Calculated properties

Formula; Symmetry; Case; lab value; Theory; Remark; Result
CoSb3; Im-3; neutral Co vacancy, 32-atom cell, Co-rich; -; PBE; doubtful; formation energy 1.95 eV
GeSiN2O; Cm; neutral N monovacancy (V_{N}) (next to 1 Ge and 2 Si), relative to the pure elements, supercell of 30 atoms; -; PBEsol; doubtful; formation energy 4.61 eV
RuCuAl4; R-3m; Zn dopant on an Al site (Zn_{Al}) (10-fold site), 6.25% Zn doping; -; LDA; -; "lattice constant a 4.034 Å; lattice constant c 20.20 Å; mean distance from the doped site to its 10 nearest neighbours 2.728 Å; change in volume per atom -0.239 %"
Ag2CO3; P21/m; (001) surface, 15.0 Å film; -; HSE06@PBE; -; ionization energy 7.28 eV
CaF2; P42/mnm; -; "CaF2 (Fm-3m): size of the birefringence = 0.0025 (evaporated film, from columnar microstructure, optic axis normal to film); CaF2 (fluorite, Fm-3m): electronic permittivity = 2.047 (80 K); CaF2 (fluorspar, Fm-3m): refractive index = 1.434 (at 589 nm)"; PBE; -; "mean electronic relative permittivity 2.076; long-wavelength refractive index (mean over directions) 1.441; birefringence (extraordinary less ordinary index) 0.035"
CsCl-type IrAl; -; Ge dopant on an Al site (Ge_{Al}), 3.12% Ge doping; -; PBEsol; doubtful; density of states within about 0.4 eV of the Fermi level 0.292 states/eV per atom
W4Se5Te3; Pm; vanadium dopant on a W site (site 2 of 4), 1-in-8 replacement; -; rVV10; -; "lattice constant a 5.962 Å; lattice constant b 3.454 Å; lattice constant c 13.58 Å; mean distance from the doped site to its 6 nearest neighbours 2.593 Å; change in volume per atom -0.451 %"
HfPN3; Amm2; Si substituting for P, 1 in 6; -; HSE06; doubtful; "net spin moment of the cell 0.005 μB; largest spin moment on one atom 0.014 μB"
PtAuSn8; C222; -; -; optB86b-vdW; doubtful: it includes the strain energy of another functional's geometry; formation energy -0.22 eV per atom
CuZnAl4; I422; (100) facet, 12.4 Å thick; -; PBEsol; -; density of states within about 0.2 eV of the Fermi level 0.403 states/eV per atom
Ti2WAl9; P4/mmm; neutral W on the Al site (W_{Al}) (site 3 of 4), 24-atom simulation cell; -; PBEsol; -; "mean outward shift of the defect site's first shell of neighbours -0.039 Å; largest shift of a host atom 0.065 Å"
LiCuS; P63/mmc; (11-20) facet, 3.9 Å thick; -; PBE; -; ionization energy 4.16 eV
zinc-blende GaP; -; (110) facet, 9.7 Å thick; bulk GaP (zinc-blende, F-43m): band gap = 2.3 eV (indirect); PBEsol; -; computed band gap 0.95 eV
CuS2; Pa-3; Cl dopant on a S site (Cl_{S}), 1-in-16 replacement; -; MS2; -; density of states within about 0.4 eV of the Fermi level 0.488 states/eV per atom
CaMgO4; P21/c; neutral Ca on the Mg site (Ca_{Mg}), 24-atom simulation cell; -; PBEsol; -; "mean outward shift of the defect site's first shell of neighbours 0.153 Å; largest shift of a host atom 0.169 Å"
Mg3CdH6F2; Amm2; -; -; PBEsol; -; electron effective mass 0.50 electron masses
ScGe2SbTe5; P3m1; neutral Sb on the Ge site (Sb_{Ge}) (site 1 of 2), relative to the pure elements, supercell of 36 atoms; -; LDA; -; formation energy 0.73 eV
Ge2SiN4; Pm; Al dopant on a Ge site (Al_{Ge}) (site 3 of 4), 1-in-12 replacement; -; PBE; doubtful: the moment doesn't fit the electron count, so bands are partly filled on this k-mesh; "net spin moment of the cell 0.778 μB; largest spin moment on one atom 0.132 μB"
GeS2; Fdd2; -; GeS2 (amorphous): optical gap = 3.07 eV; HSE06@PBE; -; computed band gap 3.39 eV
fcc Sn; -; (111) facet, 16.4 Å thick; bulk Sn (α): band gap = 0.0 eV (0 K, direct); LDA; -; computed band gap 0.00 eV
rutile HfO2; P42/mnm; -; HfO2 (phase not stated): formation enthalpy = -271 kcal/mol (298 K); MACE-MPA-0 (machine-learned potential); -; formation energy -3.71 eV per atom
FeNbO4; Cmmm; N substituting for O (next to 2 Fe and 1 Nb), under +2% of biaxial strain in the (001) plane ({001} on the underlying tetragonal axes), 1 in 16; -; PBE; not the ground state; "density of states within about 0.4 eV of the Fermi level 0.312 states/eV per atom; spin polarisation near the Fermi level -47.61 %; net spin moment of the cell 17 μB; largest spin moment on one atom 3.928 μB"
CaZnHf2O4F4; Cm; -; -; SevenNet-0 (machine-learned potential); -; bulk modulus 104 GPa
Al8Te4Se3S; -; ultrathin sheet; -; r²SCAN; -; "mean distance to the nearest neighbour 2.519 Å; height between the outermost atoms 5.008 Å; lattice constant a 7.811 Å; mean distance from Se to its 3 nearest neighbours 2.506 Å; mean distance from S to its 3 nearest neighbours 2.387 Å"
GeC3Si12; R3; -; -; GFN1-xTB (tight binding); -; "longitudinal speed of sound in a polycrystal 7.500 km/s; transverse speed of sound in a polycrystal 3.641 km/s; elastic Debye temperature 483.4 K"
Hf2ZrS6; C2/m; -; -; PBE+D3(BJ); -; computed band gap 0.77 eV
BiF5; I4/m; neutral F monovacancy (V_{F}) (1-fold site), 24-atom simulation cell; -; revPBE+D3(BJ); -; "net spin moment of the cell 1 μB; largest spin moment on one atom 0.273 μB"
IrO2; -; (100) surface slab, around 11 angstroms thick, outermost oxygen swapped out for selenium; -; PBE; -; work function 4.95 eV
In4AlP2As3; I-4m2; (100) facet, 4.2 Å thick; -; vdW-DF-cx; -; computed band gap 1.70 eV
zinc-blende GaN; -; (110) facet, 8.1 Å thick; GaN (P63mc): electron affinity = 4.06 eV (approximate); PBE; -; electron affinity 4.14 eV
TaPbSe2; P-6m2; As dopant on a Pb site (As_{Pb}), 25% As doping; -; revTPSS; -; density of states within about 0.4 eV of the Fermi level 0.325 states/eV per atom
CdMg2ZnO4; Pm; neutral interstitial Cd (Cd_{i}), relative to the pure elements, supercell of 32 atoms; -; r²SCAN; -; formation energy 3.25 eV